WCr2BiO8 in Cmmm, neutral antisite W on the Cr sublattice, cell size N_atoms = 24 | PBEsol | average outward displacement of the defect's nearest neighbors -0.033 angstrom | largest host-atom relaxation distance 0.116 angstrom
β-UCdO4, neutral Cd vacancy, cell size N_atoms = 24 | PBEsol | average outward displacement of the defect's nearest neighbors 0.145 angstrom | largest host-atom relaxation distance 0.160 angstrom
Sr2In7Ge in P-4m2, neutral In vacancy (site 3 of 5), 30-atom cell | r2SCAN | average outward displacement of the defect's nearest neighbors -0.601 angstrom | largest host-atom relaxation distance 0.613 angstrom
HfZrMoZn in P4mm, neutral Zn vacancy, 32-atom cell | r2SCAN | average outward displacement of the defect's nearest neighbors -0.006 angstrom | largest host-atom relaxation distance 0.063 angstrom
YPd2Sb in P63/mmc, neutral Sb vacancy, cell size N_atoms = 32 | r2SCAN | average outward displacement of the defect's nearest neighbors -0.046 angstrom | largest host-atom relaxation distance 0.093 angstrom
Pd7InBi2Te2 in I4/mmm, neutral Pd vacancy (10-fold site), cell size N_atoms = 24 | r2SCAN | average outward displacement of the defect's nearest neighbors -0.085 angstrom | largest host-atom relaxation distance 0.375 angstrom
Pb2Cd2SnSe5 in C2/m, neutral Sn-on-Se antisite (next to 6 Pb), 30-atom cell | r2SCAN | average outward displacement of the defect's nearest neighbors 0.000 angstrom | largest host-atom relaxation distance 0.097 angstrom
Ba5Bi2O2 in P4/mmm, neutral O vacancy, 36-atom cell | r2SCAN | average outward displacement of the defect's nearest neighbors 0.202 angstrom | largest host-atom relaxation distance 0.235 angstrom
Sc2InN3 in C2/c, neutral Sc vacancy (site 2 of 2), cell size N_atoms = 36 | r2SCAN | average outward displacement of the defect's nearest neighbors 0.153 angstrom | largest host-atom relaxation distance 0.169 angstrom
VRuMo2O10 in P4, neutral O vacancy (next to 1 V), 28-atom cell | r2SCAN | average outward displacement of the defect's nearest neighbors 0.273 angstrom | largest host-atom relaxation distance 0.273 angstrom
CsKCd2Sb2 in P-3m1, neutral Sb vacancy, 24-atom cell | r2SCAN | average outward displacement of the defect's nearest neighbors -0.134 angstrom | largest host-atom relaxation distance 0.134 angstrom
NiAsO2 in P1, neutral Ni vacancy (next to 3 As and 2 O), cell size N_atoms = 32 | r2SCAN (remark: not the ground state) | average outward displacement of the defect's nearest neighbors 0.006 angstrom | largest host-atom relaxation distance 0.209 angstrom
MgC5P2H16O9Cl2 in P-1, neutral C vacancy (site 3 of 5), 70-atom cell | r2SCAN+D3(BJ) (remark: doubtful: the result may have an error that comes from the set-up or the analysis) | average outward displacement of the defect's nearest neighbors -0.898 angstrom
InGa2PAs2 in Cm, neutral antisite P on the As sublattice (next to 3 Ga and 1 In), cell size N_atoms = 36 | r2SCAN | average outward displacement of the defect's nearest neighbors -0.062 angstrom | largest host-atom relaxation distance 0.066 angstrom
KCr5S8 in C2/m, neutral S vacancy (site 2 of 4), cell size N_atoms = 28 | r2SCAN (remark: not the ground state) | average outward displacement of the defect's nearest neighbors 0.040 angstrom | largest host-atom relaxation distance 0.069 angstrom
Sc3Cu2Ga9 in Immm, neutral Cu vacancy, cell size N_atoms = 42 | r2SCAN | average outward displacement of the defect's nearest neighbors -0.066 angstrom | largest host-atom relaxation distance 0.280 angstrom
Mg2Ga in P31m, neutral Mg vacancy (13-fold site), cell size N_atoms = 54 | r2SCAN | average outward displacement of the defect's nearest neighbors -0.022 angstrom | largest host-atom relaxation distance 0.213 angstrom
LaAg9Zn3 in P-1, neutral antisite Zn on the Ag sublattice (14-fold site), cell size N_atoms = 26 | r2SCAN | average outward displacement of the defect's nearest neighbors -0.018 angstrom | largest host-atom relaxation distance 0.148 angstrom
Mg4STe3 in Pmm2, neutral Te-on-S antisite, 32-atom cell | HSE06 | average outward displacement of the defect's nearest neighbors 0.263 angstrom | largest host-atom relaxation distance 0.274 angstrom
Mo4Pt3Ag in Cmm2, neutral antisite Mo on the Ag sublattice, cell size N_atoms = 32 | r2SCAN | average outward displacement of the defect's nearest neighbors -0.033 angstrom | largest host-atom relaxation distance 0.078 angstrom
Co8Cu in I4/mmm, neutral Cu-on-Co antisite (next to 10 Co and 2 Cu), 27-atom cell | r2SCAN | average outward displacement of the defect's nearest neighbors 0.013 angstrom | largest host-atom relaxation distance 0.054 angstrom
SrLa2Rh9 in R-3m, neutral La vacancy, cell size N_atoms = 36 | r2SCAN | average outward displacement of the defect's nearest neighbors -0.054 angstrom | largest host-atom relaxation distance 0.409 angstrom
ScNb2Si2 in P4/mbm, neutral Nb-on-Sc antisite, 30-atom cell | r2SCAN | average outward displacement of the defect's nearest neighbors 0.006 angstrom | largest host-atom relaxation distance 0.037 angstrom
W3VS7Se in P3m1, neutral S vacancy (site 6 of 7), cell size N_atoms = 36 | r2SCAN+D3(BJ) | average outward displacement of the defect's nearest neighbors -0.045 angstrom | largest host-atom relaxation distance 0.049 angstrom